Formula & Space group & Case & Method & Result \\
\hline
Ca3Ga3SbSi2O14 & P321 & electrons as charge carriers & r2SCAN+SOC & thermopower S with 1e+18 carriers/cm³ at 900 K -538 uV/K; thermopower S with 1e+19 carriers/cm³ at 900 K -342 uV/K; thermopower S with 1e+20 carriers/cm³ at 900 K -159 uV/K \\
InSbTe3 & R3m & - & r2SCAN+rVV10 and r2SCAN & maximum longitudinal piezoelectric modulus e 3.44 C/m²; longitudinal piezoelectric d constant maximised over direction 211 pC/N; largest piezoelectric shear constant d 443 pC/N; hydrostatic charge coefficient dh (absolute value) 22.0 pC/N; maximum longitudinal piezoelectric voltage coefficient 162 mV m/N; largest electromechanical coupling k_t² 27.6 % \\
Er3CrS6 & Pnnm & T/K = 300 & r²SCAN & frequency ω at which the normalized cumulative κL of 100 nm grains reaches 50% 71 cm-1; frequency ω at which the normalized cumulative κL of 100 nm grains reaches 90% 163 cm-1 \\
Ba2NiUO6 & Fm-3m & T/K = 600 & r2SCAN+U & phonon thermal conductivity 2.4 W m⁻¹ K⁻¹; isotopically pure κph 2.4 W m⁻¹ K⁻¹; κ_lat (grain size 100 nm) 2.2 W m⁻¹ K⁻¹; lattice thermal diffusivity 0.89 mm²/s; isochoric heat capacity Cv 2.71 MJ/(m³ K); heat-capacity-weighted anharmonic linewidth (% of frequency) 5.9 \\
In2S3 & Cmc21 & T/K = 600 & r2SCAN+rVV10 & force from third-order IFCs as % of that from second-order IFCs at classical thermal displacements 26; four-phonon share of heat-carrying phonon scattering in per cent 16; percent of lattice heat conduction due to interband phonon tunneling 11 \\
SnMoO2 & P2/c & - & r2SCAN+U+rVV10 & mean linear CTE at 300 K 6.0 ppm/K; average linear CTE (300–1000 K) 7.0 ppm/K; αL (full QHA, 300 K) 6.1 ppm/K; mean Gruneisen coefficient γ(300 K) 0.93; (∂P/∂T)_V at 300 K 2.1 MPa/K; ZPE-induced relative change in equilibrium volume 0.53 % of volume \\
U3TiGe5 & P63/mcm & - & GGA-PBEsol & current-weighted average electron MFP ⟨ℓ⟩ at 300 K 3.3 nm; conductivity spin polarization (σ_maj − σ_min)/(σ_maj + σ_min) -1 % \\
AgMoO3F & P21/m & mobile holes (h⁺) & HSE06+SOC & thermopower S with 1e+18 carriers/cm³ at 600 K 828 uV/K; thermopower S with 1e+19 carriers/cm³ at 600 K 630 uV/K; thermopower S with 1e+20 carriers/cm³ at 600 K 432 uV/K; thermopower S with 1e+21 carriers/cm³ at 600 K 236 uV/K \\